Formula, Symmetry, Case, Functional, Remark, Result
D019 SnTi3, -, "(10-11) surface, 10.3 Å film", HSE06 hybrid DFT, -, density of states within about 0.2 eV of the Fermi level 0.703 states/eV per atom
Co2Mg2Si, P4/mbm, -, HSE06 hybrid DFT, doubtful: it includes the strain energy of another functional's geometry, formation energy 0.02 eV/atom
Ga3AlNi10Mn2, Amm2, -, MACE-MPA-0 (machine-learned potential), -, transverse speed of sound in a polycrystal 2.630 km/s; elastic Debye temperature 385.1 K
Pd9ZrLa2, P4/mmm, "neutral antisite Zr on the La sublattice (Zr_La), 24-atom cell, from the pure elements", r2SCAN meta-GGA, -, formation energy 0.11 eV
AlIr7, Immm, -, r2SCAN meta-GGA, -, density of states within about 0.4 eV of the Fermi level 0.768 states/eV per atom
Ca2O2Cl3, C2/m, "(010) surface, 4.0 Å film", DFT (PBEsol), -, density of states within about 0.2 eV of the Fermi level 0.780 states/eV per atom
Pt5V4Ti, P4/mmm, "(110) surface, 7.6 Å film", r2SCAN+SOC, doubtful: it includes the strain energy of another functional's geometry, surface energy 2.74 J/m2
Ni3V, P63/mmc, -, DFT (PBEsol), -, formation energy -0.25 eV/atom
AlAg3Au4, P4/mmm, "neutral antisite Al on the Au sublattice (Al_Au) (12-fold site), 32-atom cell, from the pure elements", DFT (PBEsol), -, formation energy -0.38 eV
PdCs2H6, Fm-3m, -, SCAN+rVV10, -, volume 19.6 Å³/atom
MoW2Ta2N5, P-6m2, "neutral Mo vacancy defect (v_Mo), 40-atom cell", DFT-LDA, -, density of states within about 0.4 eV of the Fermi level 0.336 states/eV per atom
B2 CoSi, -, -, PBEsol+DMFT, -, largest lasting moment of a d shell in the paramagnet 0.259 μB; largest instantaneous moment of a d shell 1.315 μB
PdPt3, P63/mmc, "(0001) surface, 9.3 Å film", DFT-LDA, -, work function 5.96 eV
BaSrNCl, R3m, "(11-20) surface, 15.7 Å film", DFT (PBEsol), -, ionization potential 2.45 eV
HgPb2S3, C2/m, -, DFT (PBEsol), -, volume 24.5 Å³/atom
MoNbSSe3, Pmm2, "Te substitutional on S (Te_S), 1 in 4", MS0, -, density of states within about 0.4 eV of the Fermi level 0.470 states/eV per atom
FeRh2Al8, -, "(001) film, about 11 Å thick (on the ordered crystal's own axes), with Si for the outermost Al", HISS, -, magnetic moment 0.23 μB/atom
PdTa, P4/mmm, "(110) surface, 3.9 Å film", r2SCAN meta-GGA, -, mean distance to the nearest neighbour 2.659 Å; distance between the film's outermost nuclei 1.800 Å; shortest distance between two atoms 2.644 Å
Cd2OS, Cm, "Se substitutional on S (Se_S) (site 1 of 2), 12.5% Se", HSE06 hybrid DFT, -, lattice constant a 12.89 Å; lattice constant b 3.891 Å; lattice constant c 6.645 Å; mean distance from the doped site to its 4 nearest neighbours 2.624 Å; change in volume per atom 0.724 %
AlLiK2P2, Ibam, -, WC, -, electron effective mass 0.52 m_e
V4Mo3, R-3m, "(0001) surface, 12.4 Å film", HSE06 hybrid DFT, doubtful: it includes the strain energy of another functional's geometry, surface energy 3.21 J/m2
Cd3MgSSe3, Cm, "(010) surface, 4.2 Å film", HSE06 hybrid DFT, -, calculated band gap 3.32 eV
InRh2Hf2, P4/mbm, "(101) surface, 10.3 Å film", DFT (PBEsol), -, surface energy 1.95 J/m2
Ni3NbCa2As4, P-4m2, "neutral Ni vacancy defect (v_Ni) (4-fold site), 30-atom cell", HSE06 hybrid DFT, -, density of states within about 0.4 eV of the Fermi level 0.366 states/eV per atom